Simulation summary

Zr$_{0.767}$Sc$_{0.233}$N (#225), random alloy by DFT-r2SCAN (remark: Its Zr was calculated without spin, though such an ion may have a moment. In our three tests the state with spin was the lower, so these values may be a wrong state's) -> formation energy -2.0 eV/atom
SrTi$_{0.25}$Nb$_{0.75}$O$_{3}$ (#221), random alloy by DFT-r2SCAN -> formation energy -3.2 eV/atom
In$_{2}$Co$_{3}$S$_{2}$ (#166) by DFT-r2SCAN -> formation energy -0.3 eV/atom
NiCuSbS$_{3}$ (#19) by DFT-r2SCAN -> formation energy -0.4 eV/atom
Fe$_{0.25}$Ni$_{0.75}$TiO$_{3}$ (#148), random alloy by r2SCAN+U -> formation energy -2.5 eV/atom
ScV0.5P0.5O4 (I41/amd), random alloy by DFT-r2SCAN -> formation energy -3.1 eV/atom
Cd$_{0.891}$Zn$_{0.109}$S (#216), random alloy by DFT-r2SCAN -> formation energy -0.8 eV/atom
Al$_{0.254}$Ag$_{0.746}$ (#225), random alloy by DFT-r2SCAN -> formation energy 0.0 eV/atom
RhTeBr (P3m1) by r2SCAN+rVV10 -> formation energy -0.5 eV/atom
ordered CaI$_{0.5}$Cl$_{1.5}$ (#12) by r2SCAN+rVV10 -> formation energy -2.5 eV/atom
2H-VS$_{2}$ (#194) by r2SCAN+rVV10 -> formation energy -1.0 eV/atom
Hf$_{2.25}$Ti$_{0.75}$Ni$_{20}$B$_{6}$ (#225), random alloy by DFT-r2SCAN -> formation energy -0.4 eV/atom
Mg$_{0.5}$Ni$_{1.5}$GeO$_{4}$ (#227), random alloy by r2SCAN+U -> formation energy -1.9 eV/atom
YBiIr2O7 (Fd-3m), random alloy by DFT-r2SCAN -> formation energy -1.7 eV/atom
Mg$_{3}$SeS$_{2}$ (#71) by DFT-r2SCAN -> formation energy -1.6 eV/atom
Ru$_{0.367}$Pb$_{0.633}$Te (#225), random alloy by r2SCAN+rVV10 (remark: The cell didn't keep the structure that is given, since its atoms moved up to 1.8 Å from their sites, so its values are those of a distorted form) -> formation energy -0.1 eV/atom